{"compound": "Li2TeCl6", "space_group": "P-31m, No. 162", "system": "2D sheet, 1 layer", "method": "HSE06+BSE", "EB of the lowest-lying direct exciton [eV]": 1.712, "lowest bright exciton energy [eV]": 2.272}
{"compound": "Ti2WSi2", "space_group": "P4/mbm, No. 127", "system": "neutral missing tungsten atom, 30-atom cell, from the pure elements", "method": "DFT (r2SCAN)", "formation energy [eV]": 2.70}
{"compound": "In5N2As2Sb", "space_group": "Cm, No. 8", "system": "(010) surface plane, 4.0 Å film", "method": "DFT (PBEsol)", "electron affinity χ [eV]": 3.72}
{"compound": "Ti3W", "space_group": "Cmcm", "system": "neutral W vacancy, 32-atom cell", "method": "DFT (r2SCAN)", "electronic DOS in a window of about ±0.4 eV centered on the Fermi energy [states/eV per atom]": 1.264}
{"compound": "Ba5Sb2O2", "space_group": "C2/m, No. 12", "method": "DFT (PBEsol)", "mean atomic volume [Å^3/atom]": 32.7}
{"compound": "Pd5Au2Sb", "space_group": "C2/m, No. 12", "system": "neutral gold antisite on the palladium site (next to 4 Au, 6 Pd and 2 Sb), 32-atom cell", "method": "DFT (r2SCAN)", "electronic DOS in a window of about ±0.4 eV centered on the Fermi energy [states/eV per atom]": 0.411}
{"compound": "Sr3EuMg4Bi8", "space_group": "Amm2, No. 38", "method": "hybrid DFT (HSE06)", "calculated VBM–CBM gap [eV]": 0.00}
{"compound": "Sn4PtS9Se", "space_group": "P3m1, No. 156", "system": "neutral missing tin atom (site 3 of 4), 45-atom cell", "method": "rVV10", "calculated ε(lowest unoccupied) − ε(highest occupied) [eV]": 0.000}
{"compound": "SnBiSbTe4", "space_group": "P2/m, No. 10", "method": "SG4", "directionally averaged hole effective mass (harmonic mean) [mₑ]": 0.140}
{"compound": "Ti4RuFe3", "space_group": "P4/mmm, No. 123", "system": "(110) surface plane, 8.4 Å film", "method": "DFT (r2SCAN)", "surface energy σ [J m⁻²]": 2.88}
{"compound": "Hf5Zr3Pt2Cu2", "space_group": "Cm, No. 8", "method": "DFT (PBEsol)", "E_form [eV atom⁻¹]": -0.45}
{"compound": "epsilon-FeSi", "space_group": "P213", "system": "Ir substituting for Si, 12.5% Ir", "method": "BLYP", "remark": "doubtful: the moment doesn't fit the electron count, so bands are partly filled on this k-mesh", "total spin magnetic moment of the cell [μB]": 10.43, "largest local magnetic moment (spin contribution) [μB]": 1.992}